DFT results

harmonic transition-state theory on optB88-vdW//rev-vdW-DF2 predicts that the surface reaction CH3CH(CH3)OH* → CH3CH(CH3)O* + H* over Rh(111) in the presence of 1.9 adsorbed acac groups per nm² (1.57 nm² cell, acac: acetylacetonate) (remark: the same calculation in rev-vdW-DF2 missed its lab check on clean surfaces' barriers; the barrier may be too high, as the path starts above the reactants' lowest state; may be too fast, as any rise to the separated fragments isn't counted) has a lg(k_fwd/s⁻¹) at 200 °C of 3.0, a lg(k_fwd/s⁻¹) at 300 °C of 4.7 and a lg(k_fwd/s⁻¹) at 400 °C of 6.0.